Computed values

HSE gives InGa3PSb3 (space group Pmm2) a mass density of 5.337 g cm⁻³, an average nearest-neighbor distance of 2.539 Å, a unit-cell edge length a of 4.303 Å, a b-axis lattice constant of 8.564 Å, a c-axis lattice parameter of 6.080 Å and an average distance from Sb to its 4 nearest neighbors of 2.678 Å.